Calculated properties

With r2SCAN+rVV10, we obtain for a surface As atom (bonded to 3 Ga, and to Al of the adsorbate; 0.1 Å below the adsorbate-free surface's top heavy atom; one of 2 alike) beside the adsorbed product of the step AlMe3 → AlMe2* + Me* on bare GaAs(110) (coverage 0.74 per nm²) (remark: the product may have lower forms) a shortest bond length As-Ga of 2.40 Å, a longest bond length As-Ga of 2.58 Å and a bond length As-Al (to the adsorbate) of 2.56 Å. With r2SCAN+rVV10, we obtain for a surface As atom (bonded to 2 Ga and In, and to Si of the adsorbate; 0.5 Å below the adsorbate-free surface's top heavy atom) beside reacted SiCl4 (split into Cl3Si (on As) and Cl (on Ga)) on pristine In₀.₅Ga₀.₅As(110) (coverage 0.69 per nm²) (remark: the alloy is an ordered stand-in; other products may be lower) a shortest bond length As-Ga of 2.50 Å, a longest bond length As-Ga of 2.61 Å, a bond length As-In of 2.66 Å and a bond length As-Si (to the adsorbate) of 2.31 Å.